Simulation summary

Within r²SCAN with semicore states, an In atom (bonded to 6 O at 2.16 to 2.23 Å) in a-InGaZnO4 (cooling rate 270 K/ps) (quenched structure 1, no defects) (remark: such values missed their lab check, which had only other elements; a learned potential made the glass) is found to have a ¹¹⁵In NQCC (C_Q) of 183 MHz.